Simulation summary

With PBE, we obtain for ZrNb3C4(11-20) surface (R-3m) (8.0 Å thin film) a work function of 3.6 eV.

Calculations on TiNbCu4(110) surface (Amm2) (3.8 Å thin film) with WC yield a work function of 3.5 eV.

Calculations on Si2CGe(11-20) surface (R3m) (5.1 Å thin film) with PBE yield a work function of 4.8 eV.

Calculations on the (110) surface of PdAu (P4/nmm) (8.1 Å film) with RPBE yield a work function of 5.0 eV.